Crystal & Space group & System & Functional & Remark & Heat of formation [eV atom⁻¹] \\
\hline
CsLiOsO4 & I-4, tetragonal & - & HSE06 hybrid DFT & - & -1.3 \\
Zr4CoPt3Ge4 & Pm, monoclinic & - & r2SCAN meta-GGA & - & -1.0 \\
IrAsTe & Pca21, orthorhombic & - & optB88-vdW & doubtful: it includes the strain energy of another functional's geometry & -0.2 \\
ScAuGa & P-62m, hexagonal & - & DFT-LDA & doubtful: it includes the strain energy of another functional's geometry & -0.8 \\
In2AlGaS4 & C2, monoclinic & C2 order with 33% unlike pairs & r2SCAN meta-GGA & - & -0.8 \\
KYSiSe2S2 & P21, monoclinic & - & SCAN+rVV10 & doubtful: it includes the strain energy of another functional's geometry & -1.5 \\
Ba2ScSe4 & I4/mmm, tetragonal & - & SevenNet-l3i5 (machine-learned potential) & - & -1.7 \\
BiOF & - & isolated sheet & SevenNet-0 (machine-learned potential) & - & -1.8 \\
Ir2Co2PdAl5 & C2/m, monoclinic & - & PET-OMat-S (machine-learned potential) & - & -0.8 \\
Ba3Ag2Sb4 & C2/m, monoclinic & - & WC & doubtful: it includes the strain energy of another functional's geometry & -0.7 \\
CaLi4Sb2 & R-3m & - & DFT (PBEsol) & - & -0.8 \\
RbKZnTe & F-43m & - & RPA@r²SCAN & doubtful: it includes the strain energy of another functional's geometry & -0.7 \\
InCuPbS3 & Ama2, orthorhombic & - & r2SCAN meta-GGA & - & -0.6 \\
MgZn3Po4 & P-43m, cubic & - & HSE06 hybrid DFT & - & -0.5 \\
Fe2Ru5Si & Pbam, orthorhombic & - & MACE-MPA-0 (machine-learned potential) & not the ground state & -0.1 \\
Zr6MnSn2 & P-62m & - & DFT-LDA & doubtful: it includes the strain energy of another functional's geometry & -0.4 \\
ZrIrSi & P21/m, monoclinic & - & PET-OMAD-S (machine-learned potential) & - & -1.1 \\
SnTiSe3Te & Cm, monoclinic & - & rev-vdW-DF2 & - & -0.6 \\
MoNi5 & Cmmm, orthorhombic & - & BLYP & doubtful: it includes the strain energy of another functional's geometry & 0.0 \\
In3GaP3As & P3m1 & - & r2SCAN meta-GGA & - & -0.4 \\
La2Zn5Ga3 & P-4m2, tetragonal & - & r²SCAN+SOC & - & -0.5 \\
IrCr2SbO8 & Cmmm, orthorhombic & - & r2SCAN meta-GGA & doubtful & -1.8 \\
Ru4PtNi & Cm, monoclinic & Cm order with 50% unlike pairs & MACE-MPA-0 (machine-learned potential) & - & 0.1 \\
Hf2FeSi & Amm2, orthorhombic & - & TM & doubtful: it includes the strain energy of another functional's geometry & -0.6 \\